Simulation summary

According to PET-OMat-S (machine-learned potential), Ag1 Cu1 Pd1 Sn1 (Pm) (1:1 superlattice) has an elastic-constant Debye temperature T$_{D}$ of 193.8 K.

At the PET-OMat-S (machine-learned potential) level, As1 In6 N2 P2 Sb1 (P3m1) (1:1 superlattice) shows an elastic constant C$_{44}$ of 20.68 GPa.

At the PET-OMat-S+D3(BJ) (machine-learned potential) level, Fe1 S1 Se1 (P2/m) (1:1 superlattice) shows a Hill-averaged shear modulus G$_{H}$ of 111.7 GPa, a Hill Young's modulus E$_{H}$ of 268.1 GPa, a max. Γ phonon freq. (computed cell) of 405.7 cm^-1, a Poisson's ratio from the Hill-averaged bulk and shear moduli of 0.200, a longitudinal acoustic velocity (polycrystalline average) of 6.889 km/s and an aggregate shear-wave velocity V$_{S}$ of 4.218 km/s.

According to MS2, Al1 In1 N2 (Pmn2$_{1}$) has a calculated band gap E$_{g}$ of 1.05 eV. As measured, Al0.5In0.5N (alloy, wurtzite, P63mc) has an optical gap of 2.56 eV (film, sputtered on sapphire, degenerate n-type 10^20-10^21 cm-3, Burstein-Moss shifted).

According to MACE-MPA-0 (machine-learned potential), Ag1 In1 Ni2 (P4/mmm) has a ΔE$_{f}$ of 0.03 eV per atom.

At the PET-OMat-S (machine-learned potential) level, PbHfN2 (Ima2) shows a volume per atom of 18.3 Å³/atom.

According to PBE+D3, Cl1 I1 Li1 Na1 (R3m) has a ΔE$_{f}$ of -1.76 eV per atom.

According to HSE06@PBE, hexagonal lanthanum(III) bromide has a calculated band gap E$_{g}$ of 5.39 eV. When it is measured, the band gap is 5.3 eV.

At the r²SCAN level, C4 Hf1 Zr3 (Cmmm) shows a volume per atom of 12.9 Å³/atom.

According to LDA, Ba1 Bi4 Mg4 Sr1 (P-3m1) (2:2 superlattice) (remark: doubtful: it includes the strain energy of another functional's geometry) has a ΔE$_{f}$ of -0.66 eV per atom.

At the GGA-PBEsol level, CoPtNi (P3m1) shows a DOS near E$_{F}$ (about ±0.4 eV) of 1.181 states/eV per atom, a spin polarization near the Fermi level of -63.13 % and a highest spin moment of any atom of 1.800 μ_B.

At the GGA-PBE level, C4 Nb3 Ta1 (Pmm2) shows a ΔE$_{f}$ of -0.53 eV per atom.

At the GFN1-xTB (tight binding) level, Mo1 S4 W1 (P-6m2) (remark: doubtful: it relaxed to a cell whose proportions differ from the given one's by over 8%) shows a Hill-averaged shear modulus G$_{H}$ of 30.97 GPa, a Hill Young's modulus E$_{H}$ of 79.15 GPa, an elastic constant C$_{11}$ of 177.5 GPa, an elastic constant C$_{12}$ of 40.77 GPa, an elastic constant C$_{13}$ of 13.67 GPa and an elastic constant C$_{33}$ of 85.77 GPa.

According to HSE06@PBE, Mg2Zn2S3Te (Pmm2) has a calculated band gap E$_{g}$ of 1.84 eV.

At the WC level, I1 P1 Zn2 (R3m) (remark: doubtful: it includes the strain energy of another functional's geometry) shows a ΔE$_{f}$ of -0.24 eV per atom.

At the GGA-PBEsol level, Al1 Cu2 O4 Sc1 (P-3m1) (1:1 superlattice) shows an effective mass of electrons of 0.60 mₑ.

At the GGA-PBEsol level, As1 Ga1 In1 N1 (P3m1) shows a ΔE$_{f}$ of 0.17 eV per atom.

According to SevenNet-l3i5 (machine-learned potential), Co2Ni2Si3Ge (Pm) (1 + 1 superlattice) has a ΔE$_{f}$ of -0.46 eV per atom.

According to LDA, Pt (Fm-3m) has a DOS near E$_{F}$ (about ±0.4 eV) of 1.497 states/eV per atom, a direction-averaged Drude plasma frequency of 8.853 eV and a ρ$_{0λ}$ averaged over transport directions of 3.447 10⁻¹⁶ Ω m². In experiments on Pt (Fm-3m), the plasma energy is 5.15 eV (fcc, optical).

According to GGA-PBE, Co1 Cu1 Mn2 Sn2 (P-6m2) has a DOS near E$_{F}$ (about ±0.4 eV) of 0.720 states/eV per atom, a spin polarization near the Fermi level of -38.34 % and a highest spin moment of any atom of 3.304 μ_B.

According to GFN1-xTB (tight binding), As1 Ga3 In3 P5 (Cm) (1:1 superlattice) has an aggregate shear-wave velocity V$_{S}$ of 2.556 km/s and an elastic-constant Debye temperature T$_{D}$ of 294.4 K.

According to GGA-PBE, Cl1 F1 Ti1 (P6$_{3}$/mmc) has a DOS near E$_{F}$ (about ±0.4 eV) of 0.698 states/eV per atom, a spin polarization near the Fermi level of 52.84 % and a highest spin moment of any atom of 0.618 μ_B.

According to r²SCAN, Hg1 Mg2 Pb1 Se4 (P3m1) (2:2 superlattice) has a ρ$_{calc}$ of 5.347 g/cc, an average nearest-neighbor distance of 2.639 Å, a lattice parameter a of 4.301 Å, a cell parameter along the c axis of 29.94 Å, a mean interatomic distance between mercury and its 4 nearest neighbouring atoms of 2.668 Å and a mean interatomic distance between lead and its 4 nearest neighbouring atoms of 2.953 Å.

According to r²SCAN+rVV10, Ni1 Pd2 Pt1 Si4 (Pm) (1:1 superlattice) has a calculated band gap E$_{g}$ of 0.00 eV.